{"compound": "R-3m RbErO2(0001) on F-43m GaAs(100), fit 2", "method": "r2SCAN+rVV10", "work of separation [J m-2]": 0.316, "smallest cross-interface atomic separation [angstrom]": 3.70, "interface dipole Δ [eV]": -2.41}